First-principles data

| formula | case | theory | remark | result |
|---|---|---|---|---|
| acid hydrolysis of the Ga–N bond in the GaN cluster model Ga(OH)F(H₂O)-NHGa(OH)₂(H₂O) by aqueous H₃O⁺ | 3 additional explicit water molecules, 1 M etchant, hydrolysis | ωB97M-V/C-PCM//B3LYP-D4 | this method missed its lab check; includes the metal's uptake of water; the metal may hold too few waters; forms with a further bridge, which can be much lower, were left out | reactant-complex free energy at 25 °C, referenced to the free reactants -31.7 kJ mol⁻¹; Gibbs energy of the transition state relative to the separated reactants (Ga-N breaking and H transfer, 25 °C) 32.5 kJ mol⁻¹; ΔGPC relative to isolated reactants (T = 25 °C) -33.4 kJ mol⁻¹ |
| the aqueous cleavage of the Si-N bond of Si(OPO(OH)2)(OH)2-NHSiH3 (a cluster model of nitride in phosphoric acid) by water (helped by NH3) | 3 further explicit waters, etchant at 1 mol/L, associative path | ωB97M-V/SMD//B3LYP-D4 | this method missed its lab check | reactant-complex free energy at 25 °C, referenced to the free reactants -56.1 kJ mol⁻¹; ΔG at 25 °C from the separated reactants to the first transition state (Si–O bond formation with hydrogen transfer) -3.0 kJ mol⁻¹; free energy of the adduct intermediate relative to the isolated reactants at 25 °C -47.0 kJ mol⁻¹; free energy of the second transition state (Si–N bond breaking) relative to the isolated reactants at 25 °C -44.2 kJ mol⁻¹; ΔGPC relative to isolated reactants (T = 25 °C) -81.1 kJ mol⁻¹ |
| the aqueous cleavage of the Si-P bond of SiH2(OH)-PH2 (a cluster model of phosphorus-doped silicon) by OH⁻ with N(CH3)4⁺ | 3 further explicit waters, etchant at 1 mol/L, its parts already together, associative path | LC-ωPBE-D3(BJ)/SMD//B3LYP-D4 | this method missed its lab check | reactant-complex free energy at 25 °C, referenced to the free reactants -16.7 kJ mol⁻¹; ΔG at 25 °C from the separated reactants to the first transition state (Si–O bond formation with hydrogen transfer) 38.7 kJ mol⁻¹; Gibbs free energy at 25 °C of adduct intermediate Int1 referenced to the infinitely separated reactants 2.3 kJ mol⁻¹; Gibbs free energy of the second intermediate (bond cleaved, new group on the central atom) relative to the separated reactants at 25 °C -21.2 kJ mol⁻¹; TS3 free energy referenced to the free reactants (H transfer, 25 °C) -16.4 kJ mol⁻¹; ΔGPC relative to isolated reactants (T = 25 °C) -75.2 kJ mol⁻¹ |
| H₃PO₄-induced splitting of Si(OH)F₂-OSiH₃ (SiO₂ model cluster) at its Si–O bond with H₃O⁺ as co-reactant under aqueous conditions | with 3 extra water molecules treated explicitly, 1 mol L⁻¹ preassembled etchant, via an associative pathway | r2SCAN-D4/SMD//B3LYP-D4 | this method missed its lab check | reactant-complex free energy at 25 °C, referenced to the free reactants 25.0 kJ mol⁻¹; G(TS1) − G(separated reactants) for Si–O formation at 25 °C 44.0 kJ mol⁻¹; Gibbs free energy at 25 °C of adduct intermediate Int1 referenced to the infinitely separated reactants 33.3 kJ mol⁻¹; TS2 free energy referenced to the free reactants (H-transfer step, T = 25 °C) 59.2 kJ mol⁻¹; Gibbs free energy of the second intermediate (adduct) relative to the separated reactants at 25 °C 58.5 kJ mol⁻¹; Gibbs free energy change from the isolated reactants to transition state 3 (silicon–oxygen bond scission) at 25 °C 63.3 kJ mol⁻¹ |
| Si-Si bond rupture of SiH₂-Si under attack by F⁻ (with NH₄⁺) in aqueous solution, on an edge of a ten-atom cage of silicon with H caps, as on a (100) face (cluster model) | with 3 extra water molecules treated explicitly, 1 mol L⁻¹ preassembled etchant, via an associative pathway | PBE0-D3(BJ)/SMD//B3LYP-D4 | this method missed its lab check | reactant-complex free energy at 25 °C, referenced to the free reactants 24.9 kJ mol⁻¹; G(TS1) − G(separated reactants) for Si–F formation at 25 °C 57.8 kJ mol⁻¹; Gibbs free energy at 25 °C of adduct intermediate Int1 referenced to the infinitely separated reactants 52.6 kJ mol⁻¹; ΔG‡ of TS2 (Si–Si scission, 25 °C) measured from the separated reactants 103.9 kJ mol⁻¹; Gibbs free energy of the second intermediate (bond cleaved, new group on the central atom) relative to the separated reactants at 25 °C 79.9 kJ mol⁻¹; G_rel of TS3 (Si–O formation + H transfer, 25 °C, zero at isolated reactants) 104.5 kJ mol⁻¹ |
| the aqueous cleavage of the Si-O bond of Si(OSiH3)F2-OSiH3 (a cluster model of SiO2) by OH⁻ | 1 further explicit water, etchant at 1 mol/L, associative path | PBE0-D3(BJ)/SMD//B3LYP-D4 | this method missed its lab check; with so few waters the separated reactants lie too high, so the etchant seems too reactive | reactant-complex free energy at 25 °C, referenced to the free reactants 27.5 kJ mol⁻¹; free energy of the adduct intermediate relative to the isolated reactants at 25 °C -74.8 kJ mol⁻¹; free energy of the second transition state (Si–O bond breaking and hydrogen transfer) with respect to the isolated reactants at 25 °C -15.7 kJ mol⁻¹; ΔGPC relative to isolated reactants (T = 25 °C) -66.5 kJ mol⁻¹ |
| Si-H oxidation in SiH₂(SiH₃)-H by H₂O₂ with HCl in water (Si cluster model) | 3 additional explicit water molecules, 1 M preassociated etchant, single-step oxidation | DLPNO-CCSD(T)/CBS//B3LYP-D4 plus ωB97M-V/SMD solvation | this method missed its lab check | reactant-complex free energy at 25 °C, referenced to the free reactants 31.8 kJ mol⁻¹; ΔGTS relative to separated reactants, Si-O formation, H-O formation, Si-H scission, O-O scission and H transfer, 25 °C 131.4 kJ mol⁻¹; ΔGPC relative to isolated reactants (T = 25 °C) -413.1 kJ mol⁻¹ |
| Si–O bond cleavage in the low-k organosilicate cluster model Si(CH₃)(OH)₂–OSi(OH)₃ by HF with HCl in aqueous solution | with 3 extra water molecules treated explicitly, 1 mol L⁻¹ preassembled etchant, via an associative pathway | LC-ωPBE-D3(BJ)/SMD//B3LYP-D4 | this method missed its lab check | reactant-complex free energy at 25 °C, referenced to the free reactants 13.2 kJ mol⁻¹; G(TS1) − ΣG(isolated reactants) at 25 °C (Si–F bond formation and 2 H transfers) 48.5 kJ mol⁻¹; Gibbs free energy at 25 °C of adduct intermediate Int1 referenced to the infinitely separated reactants 38.7 kJ mol⁻¹; TS2 free energy referenced to the free reactants (H-transfer step, T = 25 °C) 45.8 kJ mol⁻¹; Gibbs free energy of the second intermediate (adduct) relative to the separated reactants at 25 °C 42.3 kJ mol⁻¹; ΔGPC relative to isolated reactants (T = 25 °C) 3.4 kJ mol⁻¹ |
| the aqueous oxidation of the Si-Ge bond of SiH2-Ge on an edge of a ten-atom cage cut from silicon and capped with H, as on a (100) face, with Si elsewhere (a cluster model of SiGe) by HO2⁻ | 3 further explicit waters, etchant at 1 mol/L, multistep oxidation | PBE0-D3(BJ)/SMD//B3LYP-D4 | this method missed its lab check | reactant-complex free energy at 25 °C, referenced to the free reactants 18.9 kJ mol⁻¹; G(TS1) − G(separated reactants) for Si–O formation at 25 °C 47.0 kJ mol⁻¹; free energy of the adduct intermediate relative to the isolated reactants at 25 °C 10.5 kJ mol⁻¹; ΔG(TS2) vs. separated reactants (Ge–O forming, Si–Ge and O–O breaking, 25 °C) 42.1 kJ mol⁻¹; ΔGPC relative to isolated reactants (T = 25 °C) -365.7 kJ mol⁻¹ |
| aqueous cleavage of the Si-O bond of Si(CH3)2-O in the ring Si(CH3)2O(SiH2O) (a cluster model of a low-k organosilicate) by HF with H3O⁺ | with 3 extra water molecules treated explicitly, 1 mol L⁻¹ preassembled etchant, via an associative pathway | ωB97M-V/C-PCM//B3LYP-D4 | this method missed its lab check | reactant-complex free energy at 25 °C, referenced to the free reactants 30.3 kJ mol⁻¹; ΔG at 25 °C from the separated reactants to the first transition state (Si–F bond formation with hydrogen transfer) 42.8 kJ mol⁻¹; Gibbs free energy at 25 °C of adduct intermediate Int1 referenced to the infinitely separated reactants 56.5 kJ mol⁻¹; Gibbs free energy of the second intermediate (adduct) relative to the separated reactants at 25 °C 27.5 kJ mol⁻¹; Gibbs free energy change from the isolated reactants to transition state 3 (silicon–oxygen bond scission) at 25 °C 35.5 kJ mol⁻¹; ΔGPC relative to isolated reactants (T = 25 °C) -103.5 kJ mol⁻¹ |
| hydrolysis of the Si–Cl bond in Si(SiH₃)₃–Cl (a cluster model of halogen-etched silicon) in aqueous solution | extra explicit H2O: 2, medium: pure water, mechanism: associative | DLPNO-CCSD(T)/CBS//B3LYP-D4 plus ωB97M-V/SMD solvation | this method missed its lab check | reactant-complex free energy at 25 °C, referenced to the free reactants 29.1 kJ mol⁻¹; free energy of the adduct intermediate relative to the isolated reactants at 25 °C 29.9 kJ mol⁻¹; free energy of the second transition state (Si–Cl bond breaking and hydrogen transfer) with respect to the isolated reactants at 25 °C 48.1 kJ mol⁻¹; ΔGPC relative to isolated reactants (T = 25 °C) 35.7 kJ mol⁻¹ |
| aqueous oxidation of the Si-Si bond of SiF-Si at a corner of a ten-atom cage cut from silicon and capped with H, as on a (111) face (a cluster model of silicon) by H2O2 with F⁻ | extra explicit H2O: 3, etchant: 1 M and preassociated, oxidation: multistep | LC-ωPBE-D3(BJ)/SMD//B3LYP-D4 | this method missed its lab check | reactant-complex free energy at 25 °C, referenced to the free reactants 27.1 kJ mol⁻¹; G(TS1) − ΣG(isolated reactants) at 25 °C (Si–O bond formation and 2 H transfers) 75.4 kJ mol⁻¹; free energy of the adduct intermediate relative to the isolated reactants at 25 °C 47.1 kJ mol⁻¹; ΔG‡ of TS2 for Si–O formation with Si–Si cleavage, O–O cleavage and H transfer at 25 °C, measured from the separated reactants 90.5 kJ mol⁻¹; ΔGPC relative to isolated reactants (T = 25 °C) -470.1 kJ mol⁻¹ |
| neutral Al–P bond hydrolysis in AlCl₂(H₂O)–PH₂ (AlP cluster model) in water | hydrolytic cleavage in neat water with 3 additional explicit waters | r2SCAN-D4/SMD//B3LYP-D4 | this method missed its lab check; includes the metal's uptake of water; the metal may hold too few waters | reactant-complex free energy at 25 °C, referenced to the free reactants -15.9 kJ mol⁻¹; G(TS1) − G(separated reactants) for H transfer at 25 °C 6.4 kJ mol⁻¹; G(intermediate) − G(separated reactants) at 25 °C (bond intact, no new metal-bound group other than water) -66.2 kJ mol⁻¹; free energy of the second transition state (Al–P bond breaking) relative to the isolated reactants at 25 °C -65.2 kJ mol⁻¹; ΔGPC relative to isolated reactants (T = 25 °C) -93.9 kJ mol⁻¹ |
| the aqueous oxidation of the Si-H bond of Si(SiH3)2(OH)-H (a cluster model of silicon) by H2O2 with NH3 | 3 further explicit waters, etchant at 1 mol/L, its parts already together, multistep oxidation | PBE0-D3(BJ)/SMD//B3LYP-D4 | this method missed its lab check | reactant-complex free energy at 25 °C, referenced to the free reactants 10.7 kJ mol⁻¹; ΔG at 25 °C from the separated reactants to the first transition state (Si–O bond formation with hydrogen transfer) 38.0 kJ mol⁻¹; free energy of the adduct intermediate relative to the isolated reactants at 25 °C 33.0 kJ mol⁻¹; ΔG(TS2) vs. separated reactants (H–O forming, Si–H and O–O breaking, 25 °C) 81.3 kJ mol⁻¹; ΔGPC relative to isolated reactants (T = 25 °C) -416.3 kJ mol⁻¹ |
| aqueous cleavage of the Ti-N bond of Ti(OOH)(OH)2-NHTi(OH)3 (a cluster model of titanium nitride in peroxide) by HF | 1 M etchant, 3 more waters treated explicitly, bond from the metal to the incoming group forms first | ωB97M-V/SMD//B3LYP-D4 | this method missed its lab check; includes the metal's uptake of water; the metal may hold too few waters; forms with a further bridge, which can be much lower, were left out | reactant-complex free energy at 25 °C, referenced to the free reactants -20.0 kJ mol⁻¹; G(TS1) − G(separated reactants) for Ti–F formation at 25 °C -7.1 kJ mol⁻¹; relative Gibbs energy ΔG of the intermediate (bond uncleaved, incoming non-water group bound to the metal, 25 °C, separated reactants as zero) -43.6 kJ mol⁻¹; free energy of the second transition state (Ti–N bond breaking) relative to the isolated reactants at 25 °C -19.7 kJ mol⁻¹; ΔGPC relative to isolated reactants (T = 25 °C) -127.5 kJ mol⁻¹ |
| acid hydrolysis of the Zr–O bond in the ZrO₂ cluster model Zr(OH)F₂-OZr(OH)₃ by aqueous H₃O⁺ | 3 additional explicit water molecules, 1 M etchant, hydrolysis | PBE0-D3(BJ)/SMD//B3LYP-D4 | this method missed its lab check; includes the metal's uptake of water; the metal may hold too few waters; forms with a further bridge, which can be much lower, were left out | reactant-complex free energy at 25 °C, referenced to the free reactants -90.5 kJ mol⁻¹; free energy barrier to Zr–O bond breaking measured from the isolated reactants at 25 °C -40.2 kJ mol⁻¹; ΔGPC relative to isolated reactants (T = 25 °C) -66.0 kJ mol⁻¹ |
| wet-etch step in which water, helped by NH₃, breaks the Si-Si bond of Si(OH)F-Si on an edge of a ten-atom silicon cluster terminated by H (cluster model of the (100) Si face) | 3 additional explicit water molecules, 1 M etchant, associative mechanism | r2SCAN-D4/SMD//B3LYP-D4 | this method missed its lab check | reactant-complex free energy at 25 °C, referenced to the free reactants -7.5 kJ mol⁻¹; ΔG at 25 °C from the separated reactants to the first transition state (Si–O bond formation with hydrogen transfer) 36.4 kJ mol⁻¹; Gibbs free energy at 25 °C of adduct intermediate Int1 referenced to the infinitely separated reactants 1.8 kJ mol⁻¹; ΔG‡ of TS2 (Si–Si scission, 25 °C) measured from the separated reactants 27.0 kJ mol⁻¹; Gibbs free energy of the second intermediate (bond cleaved, new group on the central atom) relative to the separated reactants at 25 °C -7.1 kJ mol⁻¹; TS3 free energy referenced to the free reactants (H transfer, 25 °C) -7.6 kJ mol⁻¹ |
| the aqueous cleavage of the Si-O bond of Si(OH)3-OCH3 (a cluster model of deposited SiO2) by H3PO4 | 3 further explicit waters, etchant at 1 mol/L, associative path | ωB97M-V/SMD//B3LYP-D4 | this method missed its lab check | reactant-complex free energy at 25 °C, referenced to the free reactants 8.7 kJ mol⁻¹; Gibbs free energy at 25 °C of adduct intermediate Int1 referenced to the infinitely separated reactants 51.7 kJ mol⁻¹; TS2 free energy referenced to the free reactants (H-transfer step, T = 25 °C) 66.8 kJ mol⁻¹; Gibbs free energy of the second intermediate (adduct) relative to the separated reactants at 25 °C 48.2 kJ mol⁻¹; ΔGPC relative to isolated reactants (T = 25 °C) 10.8 kJ mol⁻¹ |
| the aqueous cleavage of the Si-O bond of Si(OH)2F-OSi(OH)3 (a cluster model of SiO2) by water | 2 further explicit waters, in pure water, associative path | LC-ωPBE-D3(BJ)/SMD//B3LYP-D4 | this method missed its lab check | reactant-complex free energy at 25 °C, referenced to the free reactants 6.5 kJ mol⁻¹; G(TS1) − G(separated reactants) for Si–O formation at 25 °C 34.5 kJ mol⁻¹; Gibbs free energy at 25 °C of adduct intermediate Int1 referenced to the infinitely separated reactants 31.6 kJ mol⁻¹; Gibbs free energy of the second intermediate (adduct) relative to the separated reactants at 25 °C 58.7 kJ mol⁻¹; Gibbs energy ΔG at 25 °C of the third intermediate (an adduct) referenced to infinitely separated reactants 50.0 kJ mol⁻¹; fourth transition-state free energy with respect to infinitely separated reactants (silicon–oxygen bond cleavage, 25 °C) 53.5 kJ mol⁻¹ |
| aqueous oxidation of the Si-H bond of Si-H on the dimer of a nine-atom cage cut from Si(100) and capped with H (a cluster model of silicon) by H2O2 with HCl | 3 additional explicit water molecules, 1 M preassociated etchant, single-step oxidation | PBE0-D3(BJ)/SMD//B3LYP-D4 | this method missed its lab check | reactant-complex free energy at 25 °C, referenced to the free reactants 27.0 kJ mol⁻¹; ΔGTS relative to separated reactants, Si-O formation, H-O formation, Si-H scission, O-O scission and H transfer, 25 °C 111.6 kJ mol⁻¹; ΔGPC relative to isolated reactants (T = 25 °C) -392.5 kJ mol⁻¹ |
| cleavage of the Si–N bond of the silicon nitride cluster model Si(NH₂)₂(OH)-NHSiH₃ by H₃PO₄ in aqueous solution | 1 explicit waters beyond the reactants, c(etchant) = 1 mol/L, associative | LC-ωPBE-D3(BJ)/SMD//B3LYP-D4 | this method missed its lab check | reactant-complex free energy at 25 °C, referenced to the free reactants -26.4 kJ mol⁻¹; Gibbs free energy at 25 °C of adduct intermediate Int1 referenced to the infinitely separated reactants -72.9 kJ mol⁻¹; ΔG(TS2, 2 H transfers) vs. separated reactants at 25 °C -39.1 kJ mol⁻¹; Gibbs free energy of the second intermediate (adduct) relative to the separated reactants at 25 °C -50.7 kJ mol⁻¹; TS3 free energy referenced to the free reactants (H transfer, 25 °C) -36.3 kJ mol⁻¹; Gibbs energy ΔG at 25 °C of the third intermediate (an adduct) referenced to infinitely separated reactants -55.0 kJ mol⁻¹ |
| the aqueous cleavage of the Si-Si bond of SiF3-Si(SiH3)(GeH3)2 (a cluster model of SiGe) by HF | 3 further explicit waters, etchant at 1 mol/L, associative path | ωB97M-V/SMD//B3LYP-D4 | this method missed its lab check | reactant-complex free energy at 25 °C, referenced to the free reactants 27.4 kJ mol⁻¹; Gibbs free energy at 25 °C of adduct intermediate Int1 referenced to the infinitely separated reactants 6.8 kJ mol⁻¹; ΔG‡ of TS2 (Si–Si scission, 25 °C) measured from the separated reactants 83.3 kJ mol⁻¹; Gibbs free energy of the second intermediate (bond cleaved, new group on the central atom) relative to the separated reactants at 25 °C 71.2 kJ mol⁻¹; G_rel of TS3 (Si–O formation + H transfer, 25 °C, zero at isolated reactants) 71.7 kJ mol⁻¹; ΔGPC relative to isolated reactants (T = 25 °C) -83.6 kJ mol⁻¹ |
| Si-Si bond oxidation by H₂O₂ in water (silicon cluster model Si(SiH₃)(OH)₂-SiH₃) | extra explicit H2O: 2, etchant: 1 mol/L, reaction type: multistep oxidation | ωB97M-V/SMD//B3LYP-D4 | this method missed its lab check | reactant-complex free energy at 25 °C, referenced to the free reactants 17.8 kJ mol⁻¹; Gibbs free energy at 25 °C of adduct intermediate Int1 referenced to the infinitely separated reactants 80.9 kJ mol⁻¹; Gibbs free energy of the second intermediate (adduct) relative to the separated reactants at 25 °C 38.4 kJ mol⁻¹; relative free energy of the third TS with respect to the separated reactants, Si-O forms, Si-Si breaks, O-O breaks and H transfers, 25 °C 84.6 kJ mol⁻¹; ΔGPC relative to isolated reactants (T = 25 °C) -532.1 kJ mol⁻¹ |
| Si-Si oxidation in Si(SiH₃)(SnH₃)(OH)-SiH₃ (SiGeSn model cluster) by H₂O₂(aq) | extra explicit H2O: 3, etchant: 1 mol/L, reaction type: multistep oxidation | PBE0-D3(BJ)/SMD//B3LYP-D4 | this method missed its lab check | reactant-complex free energy at 25 °C, referenced to the free reactants 18.3 kJ mol⁻¹; ΔG at 25 °C from the separated reactants to the first transition state (Si–O bond formation with hydrogen transfer) 61.8 kJ mol⁻¹; free energy of the adduct intermediate relative to the isolated reactants at 25 °C 63.0 kJ mol⁻¹; G_rel of TS2 (Si–O formation, Si–Si and O–O scission, 2 × H transfer, 25 °C, zero at isolated reactants) 96.2 kJ mol⁻¹; ΔGPC relative to isolated reactants (T = 25 °C) -475.8 kJ mol⁻¹ |
| aqueous oxidation of an edge Si(OH)₂-Si linkage in an H-terminated 10-atom Si cluster that represents the (100) surface, by H₂O₂ in the presence of HCl | extra explicit H2O: 3, etchant: 1 M and preassociated, oxidation: multistep | r2SCAN-D4/SMD//B3LYP-D4 | this method missed its lab check | reactant-complex free energy at 25 °C, referenced to the free reactants 4.7 kJ mol⁻¹; ΔG at 25 °C from the separated reactants to the first transition state (Si–O bond formation with hydrogen transfer) 57.0 kJ mol⁻¹; Gibbs free energy at 25 °C of adduct intermediate Int1 referenced to the infinitely separated reactants 47.4 kJ mol⁻¹; Gibbs free energy of the second intermediate (adduct) relative to the separated reactants at 25 °C 57.7 kJ mol⁻¹; relative free energy of the third TS with respect to the separated reactants, Si-O forms, Si-Si breaks, O-O breaks and H transfers, 25 °C 49.6 kJ mol⁻¹; ΔGPC relative to isolated reactants (T = 25 °C) -507.9 kJ mol⁻¹ |
| cleavage of the Si–O bond by aqueous F⁻ in the Si(OSiH₃)F₂-OSiH₃ cluster model of SiO₂ | 1 explicit waters beyond the reactants, c(etchant) = 1 mol/L, associative | ωB97M-V/SMD//B3LYP-D4 | this method missed its lab check; with so few waters the separated reactants lie too high, so the etchant seems too reactive | reactant-complex free energy at 25 °C, referenced to the free reactants 25.3 kJ mol⁻¹; G(TS1) − G(separated reactants) for Si–F formation at 25 °C 33.3 kJ mol⁻¹; Gibbs free energy at 25 °C of adduct intermediate Int1 referenced to the infinitely separated reactants -53.4 kJ mol⁻¹; Gibbs free energy of the second intermediate (adduct) relative to the separated reactants at 25 °C -25.9 kJ mol⁻¹; relative Gibbs energy of TS3 (Si-O scission and H transfer, 25 °C, separated reactants = 0) 32.5 kJ mol⁻¹; ΔGPC relative to isolated reactants (T = 25 °C) -44.1 kJ mol⁻¹ |
| cleavage of the Si-N bond in Si(OH)₃-NHSi(OH)₃ (Si3N4 cluster model) by aqueous HF in the presence of HCl | with 3 extra water molecules treated explicitly, 1 mol L⁻¹ preassembled etchant, via an associative pathway | PBE0-D3(BJ)/SMD//B3LYP-D4 | this method missed its lab check | reactant-complex free energy at 25 °C, referenced to the free reactants 4.5 kJ mol⁻¹; ΔG at 25 °C from the separated reactants to the first transition state (Si–F bond formation with hydrogen transfer) 16.6 kJ mol⁻¹; free energy of the adduct intermediate relative to the isolated reactants at 25 °C -29.0 kJ mol⁻¹; free energy of the second transition state (Si–N bond breaking) relative to the isolated reactants at 25 °C -15.6 kJ mol⁻¹; ΔGPC relative to isolated reactants (T = 25 °C) -78.3 kJ mol⁻¹ |
| the aqueous cleavage of the Si-O bond of Si(OSiH3)(OH)2-OSiH3 (a cluster model of SiO2) by HF2⁻ | 2 further explicit waters, etchant at 1 mol/L, associative path | ωB97M-V/C-PCM//B3LYP-D4 | this method missed its lab check | reactant-complex free energy at 25 °C, referenced to the free reactants 9.9 kJ mol⁻¹; G(TS1) − G(separated reactants) for Si–F formation at 25 °C 44.0 kJ mol⁻¹; Gibbs free energy at 25 °C of adduct intermediate Int1 referenced to the infinitely separated reactants 30.0 kJ mol⁻¹; Gibbs free energy of the second intermediate (adduct) relative to the separated reactants at 25 °C 36.4 kJ mol⁻¹; Gibbs free energy change from the isolated reactants to transition state 3 (silicon–oxygen bond scission) at 25 °C 36.5 kJ mol⁻¹; ΔGPC relative to isolated reactants (T = 25 °C) 12.9 kJ mol⁻¹ |
| the aqueous oxidation of the Si-H bond of Si(SiH3)2(OH)-H (a cluster model of silicon) by H2O2 with F⁻ | 3 further explicit waters, etchant at 1 mol/L, its parts already together, multistep oxidation | PBE0-D3(BJ)/SMD//B3LYP-D4 | this method missed its lab check | reactant-complex free energy at 25 °C, referenced to the free reactants 8.4 kJ mol⁻¹; free energy of the adduct intermediate relative to the isolated reactants at 25 °C 48.6 kJ mol⁻¹; Gibbs free energy of TS2 (H–O formation, Si–H and O–O cleavage, H transfer) relative to the separated reactants at 25 °C 79.1 kJ mol⁻¹; ΔGPC relative to isolated reactants (T = 25 °C) -420.2 kJ mol⁻¹ |
| aqueous oxidation of an edge Si(OH)F-Si linkage in an H-terminated 10-atom Si cluster that represents the (100) surface, by H₂O₂ in the presence of HF | extra explicit H2O: 3, etchant: 1 M and preassociated, oxidation: multistep | PBE0-D3(BJ)/SMD//B3LYP-D4 | this method missed its lab check | reactant-complex free energy at 25 °C, referenced to the free reactants 19.1 kJ mol⁻¹; ΔG at 25 °C from the separated reactants to the first transition state (Si–O bond formation with hydrogen transfer) 54.7 kJ mol⁻¹; free energy of the adduct intermediate relative to the isolated reactants at 25 °C 45.8 kJ mol⁻¹; ΔG‡ of TS2 for Si–O formation with Si–Si cleavage, O–O cleavage and H transfer at 25 °C, measured from the separated reactants 52.2 kJ mol⁻¹; ΔGPC relative to isolated reactants (T = 25 °C) -486.9 kJ mol⁻¹ |
| breaking of the silicon-silicon bond in SiF₃-Si(OH)₃ (a molecular model of silicon) by the OH⁻ ion in water | 3 additional explicit water molecules, 1 M etchant, associative mechanism | LC-ωPBE-D3(BJ)/SMD//B3LYP-D4 | this method missed its lab check | reactant-complex free energy at 25 °C, referenced to the free reactants -27.3 kJ mol⁻¹; G(TS1) − ΣG(isolated reactants) at 25 °C (Si–O bond formation and 2 H transfers) -13.5 kJ mol⁻¹; free energy of the adduct intermediate relative to the isolated reactants at 25 °C -73.6 kJ mol⁻¹; ΔG‡ measured from the separated reactants at 25 °C (TS2: Si–Si scission and H transfer) 37.0 kJ mol⁻¹; ΔGPC relative to isolated reactants (T = 25 °C) -195.6 kJ mol⁻¹ |
| AcOOH-mediated oxidation of the silicon model compound Si(OH)₃–Si(SiH₃)₃ at its Si–Si bond in water | extra explicit H2O: 3, etchant: 1 mol/L, reaction type: multistep oxidation | LC-ωPBE-D3(BJ)/SMD//B3LYP-D4 | this method missed its lab check | reactant-complex free energy at 25 °C, referenced to the free reactants 13.6 kJ mol⁻¹; ΔG at 25 °C from the separated reactants to the first transition state (Si–O bond formation with hydrogen transfer) 72.9 kJ mol⁻¹; Gibbs free energy at 25 °C of adduct intermediate Int1 referenced to the infinitely separated reactants 69.8 kJ mol⁻¹; Gibbs free energy of the second intermediate (adduct) relative to the separated reactants at 25 °C 50.5 kJ mol⁻¹; relative free energy of the third TS with respect to the separated reactants, Si-O forms, Si-Si breaks, O-O breaks and H transfers, 25 °C 84.3 kJ mol⁻¹; ΔGPC relative to isolated reactants (T = 25 °C) -495.6 kJ mol⁻¹ |